DFT results

When BiSb (F-43m, #216) is calculated with PBE+D3(BJ), the cell volume per atom is 44.4 Å^3/atom. When Si₃GeSn₂ (Imm2, #44) (-1.6% axial strain in the [001] direction) is calculated with SCAN, the cell volume per atom is 24.7 Å^3/atom.